Q: What does r²SCAN give for Tb$_2$Fe$_{17}$N$_3$ [#166]?
A: The minimum Fe–N interatomic distance is 1.89 angstrom, the closest Fe–Fe contact distance is 2.41 angstrom and the minimum Tb–N interatomic distance is 2.51 angstrom.

Task: estimate the r²SCAN result for LaRh$_2$As$_2$ [#129].
Answer: minimum Rh–As interatomic distance 2.45 angstrom and minimum La–As interatomic distance 3.25 angstrom

Q: What does r²SCAN give for CaBi2NbO8 [Cmmm]?
A: The minimum Nb–O interatomic distance is 1.96 angstrom, the minimum Bi–O interatomic distance is 2.14 angstrom and the minimum Ca–O interatomic distance is 2.25 angstrom.

Task: estimate the r²SCAN result for AlS [#58].
Answer: minimum Al–S interatomic distance 2.30 angstrom